## NH2NH(ads) on Ru(0001) at a preadsorbed dmpd coverage of 1.3 nm⁻², 1.59 nm² cell, dmpd: 2,4-dimethylpentadienyl
rev-vdW-DF2 results
net Bader charge of the adsorbate: -0.31 e
ΔWF on adsorption: -0.41 eV
top harmonic vibrational frequency of the adsorbed species: 3337 cm^-1

## AlH(CH3)2 on the Al-terminated RuAl(100) surface with a precoverage of 2.5 EtCp per nm², supercell area of 1.61 nm²
rev-vdW-DF2 results
remark: the layer rearranges into a higher form than its reference, and a lower one may exist; the search may have missed a lower arrangement of the layer
net Bader charge of the adsorbate: -0.32 e
ΔWF on adsorption: 0.11 eV
top harmonic vibrational frequency of the adsorbed species: 3024 cm^-1